Simulation summary

* ordered Ge0.375Si0.625 (space group No. 156): GGA-PBEsol a 3.893 Å, cell length c 12.85 Å
* Sc2AlN3 (space group No. 36), (100) face, 16.0 Å film: PW91 theoretical bandgap 0.89 eV
* MoO3-II (space group No. 11), atomically thin sheet, 1 layer: WC VBM depth below vacuum 8.45 eV; vs lab value: MoO3 (Pnma): ionisation energy 9.5 eV
* Al2TeSe, sheet: GGA-PBEsol (remark: doubtful) VBM depth below vacuum 5.20 eV